Calculated properties

We ran r2SCAN on Mg₂Cd₃S₃Se₂ (space group R3m) and found that its a is 4.164 angstrom, its c is 51.25 angstrom, its theoretical density is 4.142 g cm⁻³ and its mean NN distance is 2.535 angstrom.
When Ti₃Ru (space group Immm) (biaxial ε_∥ = -1%, (001) plane) is calculated with r2SCAN, the a is 3.068 angstrom, the lattice parameter b is 4.440 angstrom, the c is 9.090 angstrom, the theoretical density is 6.563 g cm⁻³, the mean NN distance is 2.611 angstrom and the d_min(Ti–first shell) is 2.581 angstrom.
We ran r2SCAN on WMoSiGe3 (space group Cm) (+1% uniaxial strain along [100]) and found that its a is 8.824 angstrom, its lattice parameter b is 3.284 angstrom, its c is 6.593 angstrom, its theoretical density is 9.883 g cm⁻³, its mean NN distance is 2.643 angstrom and its d_min(Ge–first shell) is 2.626 angstrom.
When Na₂CuPS₄ (space group I4̄) is calculated with HSE06, the a is 6.380 angstrom, the c is 8.415 angstrom, the theoretical density is 2.606 g cm⁻³, the mean NN distance is 2.293 angstrom and the average distance between Na and its 4 nearest neighbours is 2.878 angstrom.
When Mn₄Fe₂GeSi (space group P4̄m2) (pressure: 16 GPa) is calculated with r2SCAN (remark: doubtful), the a is 3.924 angstrom, the c is 5.562 angstrom, the theoretical density is 8.380 g cm⁻³, the mean NN distance is 2.397 angstrom, the d_min(Fe–first shell) is 2.391 angstrom and the maximum distance from Fe to its first-shell neighbors is 2.830 angstrom.
We ran r2SCAN on La3YLu2Se3S3 (space group Cm) and found that its a is 6.965 angstrom, its lattice parameter b is 12.06 angstrom, its c is 7.253 angstrom, its theoretical density is 6.841 g cm⁻³, its mean NN distance is 2.780 angstrom and its lattice angle β of the conventional cell is 108.7 degrees.
When SnGe₅ (space group Imm2) (biaxial ε_∥ = +4.5%, (010) plane) is calculated with r2SCAN, the a is 4.302 angstrom, the lattice parameter b is 12.15 angstrom, the c is 6.097 angstrom, the theoretical density is 5.022 g cm⁻³, the mean NN distance is 2.527 angstrom and the d_min(Ge–first shell) is 2.492 angstrom.
When ZrFe₄Pd (space group F4̄3m) is calculated with r2SCAN, the a is 6.934 angstrom, the theoretical density is 8.388 g cm⁻³ and the mean NN distance is 2.592 angstrom.
We ran r2SCAN on Zn4SSe3 (space group I-42m) and found that its a is 5.596 angstrom, its c is 11.19 angstrom, its theoretical density is 5.029 g cm⁻³, its mean NN distance is 2.386 angstrom, its d_min(Se–first shell) is 2.445 angstrom and its maximum distance from Se to its first-shell neighbors is 2.457 angstrom.
When Ga₂Al₂AsSb₃ (space group R3m) is calculated with r2SCAN, the a is 4.278 angstrom, the c is 41.86 angstrom, the theoretical density is 4.757 g cm⁻³ and the mean NN distance is 2.586 angstrom.
When PbZnSSe (space group P6₃mc) (pressure: 1 GPa) is calculated with r2SCAN+rVV10, the a is 3.884 angstrom, the c is 15.08 angstrom, the theoretical density is 6.466 g cm⁻³ and the mean NN distance is 2.496 angstrom.
When Cr₂InB₂ (space group Cmmm) (+3% [010] uniaxial strain) is calculated with r2SCAN, the a is 2.908 angstrom, the lattice parameter b is 12.82 angstrom, the c is 2.918 angstrom, the theoretical density is 7.340 g cm⁻³, the mean NN distance is 2.105 angstrom and the d_min(In–first shell) is 2.723 angstrom.
We ran r2SCAN on Ca6S5Se (space group C2/m) (at 6 GPa) and found that its a is 6.831 angstrom, its lattice parameter b is 11.83 angstrom, its c is 6.830 angstrom, its theoretical density is 3.062 g cm⁻³, its mean NN distance is 2.763 angstrom and its d_min(Se–first shell) is 2.833 angstrom.
We ran r2SCAN+D3(BJ) on Zr₂SSe₂Te (space group Pm) (+2.4% [001] uniaxial strain) and found that its a is 6.361 angstrom, its lattice parameter b is 3.790 angstrom, its c is 6.740 angstrom, its theoretical density is 5.111 g cm⁻³, its mean NN distance is 2.669 angstrom and its d_min(Se–first shell) is 2.673 angstrom.
We ran PBEsol on GdSiO (space group C2/m) (+1% uniaxial strain along [11-20]) and found that its a is 6.617 angstrom, its lattice parameter b is 3.798 angstrom, its c is 8.609 angstrom, its theoretical density is 6.394 g cm⁻³, its mean NN distance is 2.307 angstrom and its d_min(Si–first shell) is 2.397 angstrom.
When HfSnO₄ (space group Cmmm) is calculated with r2SCAN, the a is 6.769 angstrom, the lattice parameter b is 6.819 angstrom, the c is 3.198 angstrom, the theoretical density is 8.128 g cm⁻³, the mean NN distance is 2.071 angstrom and the d_min(O–first shell) is 2.066 angstrom.